First-principles data

With r2SCAN+rVV10, we obtain for TiSbSe₃ in Pnma a volume of 24.5 Å³ per atom.
Calculations on Ir₂RuBa₄O₁₀ in Cmc2₁ with r²SCAN yield a volume of 14.9 Å³ per atom.
Calculations on Ba3PdGa2 in C2/c with r²SCAN yield a volume of 33.7 Å³ per atom.
Calculations on Ag₄ZrMg₅ in P4/mmm with r²SCAN yield a volume of 19.0 Å³ per atom.
Calculations on SnGa₃Zn₂ in Cmcm with r²SCAN yield a volume of 18.5 Å³ per atom.
With r2SCAN+rVV10, we obtain for RuAg₂SrCl₈ in P-1 a volume of 23.9 Å³ per atom.
With r²SCAN, we obtain for ScCo4Ag in F-43m a volume of 13.4 Å³ per atom.
With r2SCAN+rVV10, we obtain for PtGa2I4Br4 in C2/m a volume of 34.7 Å³ per atom.
Calculations on Np₃LaK₄O₁₂ in C2/m with r2SCAN+U yield a volume of 16.2 Å³ per atom.
With r²SCAN, we obtain for Ga₂Pt₉W in P4/mmm a volume of 15.1 Å³ per atom.
With r²SCAN, we obtain for PdAcCsO₃ in C2/m a volume of 18.9 Å³ per atom.
Calculations on GaScSr₂Se₅ in Cmc2₁ with r2SCAN+rVV10 yield a volume of 25.6 Å³ per atom.
Calculations on PaZn₂I₈ in C2/m with r2SCAN+rVV10 yield a volume of 48.3 Å³ per atom.
With r2SCAN+rVV10, we obtain for Y6IrCl10 in P-1 a volume of 27.4 Å³ per atom.
With r²SCAN, we obtain for In₄PdRhBa₂ in Amm2 a volume of 26.7 Å³ per atom.
With r2SCAN+rVV10, we obtain for ZnCaSrSbAs in Cmc2₁ a volume of 27.3 Å³ per atom.
Calculations on InMg₂SrGe in I4mm with r²SCAN yield a volume of 25.5 Å³ per atom.
With r²SCAN, we obtain for Bi₂Pt₄Ti₃Sb₂ in I-42m a volume of 22.1 Å³ per atom.
With r²SCAN, we obtain for RhNiTa₂ in I4/mmm a volume of 14.8 Å³ per atom.
With r²SCAN, we obtain for Pt₂PdLa₄ in C2/m a volume of 30.1 Å³ per atom.
With r2SCAN+U, we obtain for Ba10Co7Ir3O30 in Cm a volume of 13.5 Å³ per atom.
With r²SCAN, we obtain for HfTa4Nb5 in P4/mmm a volume of 18.4 Å³ per atom.
Calculations on Li₂KAsS₄ in I-42m with r²SCAN yield a volume of 22.4 Å³ per atom.
With r2SCAN+rVV10, we obtain for NiGePoO in P4/nmm a volume of 18.8 Å³ per atom.